{"formula": "rhombohedral CaGa4P4S", "sg": "R3m", "xc": "hybrid DFT (HSE06)", "theoretical electronic band gap [eV]": 1.75}
{"formula": "trigonal ordered ZnS0.25Te0.75", "sg": "P3m1", "xc": "r2SCAN0", "theoretical electronic band gap [eV]": 2.33}
{"formula": "hexagonal Sc2SbBi", "sg": "P6_3/mmc", "case": "under biaxial strain of +1% in the (0001) plane", "xc": "WC", "theoretical electronic band gap [eV]": 0.00}
{"formula": "monoclinic Mg2BeS3", "sg": "Cc", "xc": "hybrid DFT (HSE06)", "theoretical electronic band gap [eV]": 4.39}
{"formula": "α-Bi2SeO5", "sg": "Aem2", "case": "+3% biaxial strain in the (001) plane", "xc": "M06-HF", "theoretical electronic band gap [eV]": 10.45}
{"formula": "hexagonal LuNiAs", "sg": "P6_3/mmc", "xc": "hybrid DFT (HSE06)", "theoretical electronic band gap [eV]": 0.00}
{"formula": "orthorhombic Mg5CdS3Se3", "sg": "Pmm2", "xc": "DFT (r2SCAN)", "theoretical electronic band gap [eV]": 1.66}
{"formula": "monoclinic Na2YBiTe3Se", "sg": "Pm", "case": "under biaxial strain of -2% in the (010) plane", "xc": "DFT (r2SCAN)", "theoretical electronic band gap [eV]": 1.86}
{"formula": "rhombohedral ordered In0.2Al0.8P0.8As0.2", "sg": "R3m", "case": "+2% uniaxial deformation along [1-100]", "xc": "DFT (r2SCAN)", "theoretical electronic band gap [eV]": 1.48}
{"formula": "orthorhombic CsHg2", "sg": "Imma", "xc": "DFT (r2SCAN)", "theoretical electronic band gap [eV]": 0.00}
{"formula": "SrNbSbO6", "sg": "Cm", "xc": "DD-r2SCANH", "theoretical electronic band gap [eV]": 5.92}
{"formula": "orthorhombic NbSi2C3", "sg": "Imm2", "xc": "hybrid DFT (HSE06)", "theoretical electronic band gap [eV]": 0.00}
{"formula": "monoclinic CuCdAlTe3", "sg": "Cm", "xc": "DFT (LDA)", "theoretical electronic band gap [eV]": 0.60}
{"formula": "hexagonal K2TiH6", "sg": "P-62m", "xc": "hybrid DFT (HSE06)", "theoretical electronic band gap [eV]": 4.12}
{"formula": "Ta4Se3S5", "sg": "Cm", "xc": "vdW-DF2", "theoretical electronic band gap [eV]": 0.00}
{"formula": "cubic CrAg3S4", "sg": "P-43m", "case": "same cell size and shape as CrAg3Se4", "xc": "DFT (PBEsol)", "theoretical electronic band gap [eV]": 0.00}